Calculated properties

According to PBEsol, Rb$_2$NaAgTi$_2$O$_6$ [#5] has a volume per atom of 15.0 Å³ per atom.